| Crystal | Space group | System | Method | Result |
|---|---|---|---|---|
| Y3AsS2 | P-3m1 | (11-20) surface, 9.8 Å film | HSE12 | density of states within about 0.2 eV of the Fermi level 0.448 states/eV per atom |
| Ti3Rh2NiGaAl2 | Amm2 | - | DFT-r2SCAN | density of states within about 0.4 eV of the Fermi level 0.470 states/eV per atom |
| Rb4I3BrF4 | Amm2 | - | SevenNet-l3i5 (machine-learned potential) | bulk modulus 17 GPa |
| Cu$_4$Mg$_2$Ca | I4/mmm | (1 0 0) slab, 9.9 Å thick | DFT-PBEsol | work function 4.07 eV |